DFT results

When rhombohedral K₄TlPu₃Se₈ (potassium thallium plutonium selenide) in R3̄m is calculated with r2SCAN+rVV10, the density of states at the Fermi energy including spin-orbit interaction is 0.82 per eV per atom.
We ran DFT (r2SCAN) on tetragonal Ca₂MnPd₃Sb₄ (calcium manganese palladium antimonide) in P4̄m2 and found that its density of states at the Fermi energy including spin-orbit interaction is 0.37 per eV per atom.
When tetragonal Zr-W-Ni compound Zr₂WNi in P4/mmm is calculated with DFT (r2SCAN), the density of states at the Fermi energy including spin-orbit interaction is 0.81 per eV per atom and the atomization energy per atom with SOC is 5.90 eV/atom.
We ran DFT (r2SCAN) on orthorhombic Hf-Nb-In compound HfNb₂In in Imm2 and found that its density of states at the Fermi energy including spin-orbit interaction is 1.03 per eV per atom.